Computed values

Ca₂O₆TiZr (P4/mmm), pressure: 4 GPa / mBJ (remark: doubtful) / hole effective mass m_h* harmonically averaged over directions: 1.536 m_0
ordered Cd₀.₅Zn₀.₅S (P3m1) / mBJ / hole effective mass m_h* harmonically averaged over directions: 0.737 m_0
AlSb (F-43m) / SCAN / hole effective mass m_h* harmonically averaged over directions: 0.188 m_0 [observed: hole mass 0.4 m_e (zincblende, 300 K)]
S₄SiSn₂ (P2₁/c) / LDA / hole effective mass m_h* harmonically averaged over directions: 1.319 m_0